DFT results

* bare TiN(100) surface, reaction [C8H18O3P]* + Ru(tmm)(CO)3 → [C8H18O3P]Ru(tmm)(CO)2* + CO (Ru(tmm)(CO)3 = tricarbonyl(trimethylenemethane)ruthenium) at a full inhibitor layer of octylphosphonic acid (bound by OctPO3H2 → PC8H18O3* + ½ H2; 5.0 per nm²), less one molecule per cell,, simulation cell cross-section 1.78 nm²: rev-vdW-DF2//r2SCAN+rVV10 (remark: not checked against measurements; from a constrained structure, not a true saddle) transition-state level, with the zero of energy at the separated reactants 3.64 eV
* methylated amorphous SiO2 (a model of SiOCH), with 2.8 Si-CH3 and 1.4 OH per nm², carrying the product of O-H* + Mo(MeCp)(CO)2(NO) → O-Mo(CO)2(NO)* + MeCpH, H2 adsorbed, 1.45 nm² cell, gas at 10 Pa: transition-state theory on rev-vdW-DF2//r2SCAN+rVV10 (remark: not checked against measurements; one patch of a glass that a learned potential made; the slab may have a lower form) common logarithm of the fraction of sites occupied by the intact molecule at equilibrium at 250 °C, disregarding reactions -10.0
* amorphous MoO₃, OH coverage 4.1 nm⁻² (native MoOx model), reaction [C4H9O3P]H* + MoCl5 → [C4H9O3P]MoCl4* + HCl at a full inhibitor layer of butylphosphonic acid (bound by BuPO3H2 + OH* → PC4H10O3* + H2O; 3.4 per nm²), A = 1.46 nm², P = 10 Pa: transition-state theory on r2SCAN+rVV10 (remark: not checked against measurements; from a constrained structure, not a true saddle; one patch of a glass that a learned potential made; the products lie above the transition state; with estimated vibrations) activation energy of the reaction from the adsorbed state, from the local Arrhenius slope at 400 °C 0.80 eV, log10 of the surface reaction rate constant relative to the adsorbed state, k in s⁻¹, T = 400 °C 7.2, log10 of the reaction probability at 400 °C -4.5
* bare Ru(0001), reaction Ru(tmm)(CO)3 → C7H5O3Ru* + H* (by C-H scission; Ru(tmm)(CO)3 = tricarbonyl(trimethylenemethane)ruthenium) at a full inhibitor layer of p-toluidine (bound by toluidine → C7H8N* + ½ H2; 1.9 per nm²), 1.57 nm² cell, gas at 10 Pa: transition-state theory on rev-vdW-DF2//r2SCAN+rVV10 (remark: not checked against measurements; the inhibitors move aside, over an unknown barrier; with estimated vibrations) activation energy of the reaction from the adsorbed state, from the local Arrhenius slope at 250 °C 1.26 eV, log10 of the surface reaction rate constant relative to the adsorbed state, k in s⁻¹, T = 250 °C 0.3, log10 of the reaction probability at 250 °C -14.1
* hydroxylated rutile SnO2(110), with 4.7 terminal OH and 4.7 bridging OH per nm², reaction O-H* + Ru(EtCp)2 → O-Ru(EtCp)* + EtCpH (Ru(EtCp)2 = bis(ethylcyclopentadienyl)ruthenium), 1.29 nm² cell: r2SCAN+rVV10 (remark: not checked against measurements; sensitive to the slab's thickness) ΔE_rxn (separated reactants → separated products) 1.44 eV
* clean (111) surface of copper, reaction Hf(NMe2)4 → Hf(NMe2)3* + NMe2* (Hf(NMe2)4 = tetrakis(dimethylamido)hafnium) at a full inhibitor layer of 1,3-diisopropylimidazol-2-ylidene (bound by IiPr → IiPr*; 1.3 per nm²), simulation cell cross-section 1.48 nm²: r2SCAN+rVV10 (remark: not checked against measurements; an unconfirmed saddle; the inhibitors move aside, over an unknown barrier) transition-state level, with the zero of energy at the separated reactants 1.49 eV, reaction barrier from the adsorbed state 2.40 eV
* amorphous HfO₂ with 6.7 OH/nm², reaction O-H* + InCp → O-In* + CpH (InCp = (cyclopentadienyl)indium), simulation cell cross-section 1.19 nm²: optB88-vdW//r2SCAN+rVV10 (remark: not checked against measurements; one patch of a glass that a learned potential made) final-state energy with products adsorbed, relative to reactants at infinite separation -0.73 eV, ΔE_rxn (separated reactants → separated products) -0.25 eV, energy of desorption of the volatile product 0.49 eV
* bare W(110), tetrakis(dimethylamido)hafnium adsorbed on a full inhibitor layer of phenol (bound by phenol → C6H5O* + ½ H2; 2.7 per nm²), 1.48 nm² cell: optB88-vdW//r2SCAN+rVV10 (remark: not checked against measurements) molecular adsorption energy, E(surface + molecule) − E(surface) − E(molecule) -1.19 eV